Computed values

We ran AMSET in r²SCAN on In2GaP3 in Imm2 and found that its mobility of electrons at 300 K is 2368 cm²/(V s) and its mobility of holes at 300 K is 249 cm²/(V s).